Calculated properties

| Compound | System | Theory | Remark | Magnetic moment of the Co solute [μB] |
|---|---|---|---|---|
| Co substituted on the Al site at the Al3Sc (L1₂) Σ11 (113)[1-10] symmetric tilt boundary | solute coverage 0.9 atoms/nm² | r²SCAN | the solute's site lies off the boundary plane; the functionals differ on the solute's moment | 1.53 |